Simulation summary

## LiAl$_{4}$O$_{8}$H$_{3}$ (#6)
r2SCAN, of the electrons alone, at long wavelengths results
birefringence magnitude: 0.029
optical index n: 1.711